First-principles data

According to scalar-relativistic ωB97M-V, the Xe–Ba pair (neutral atoms, isolated) (lowest electronic state found, head-on collision, by centre-of-mass energy) (remark: not checked against measurements) has a distance of closest approach (at 1000 eV) of 0.756 Å and a distance of closest approach (at 3000 eV) of 0.539 Å.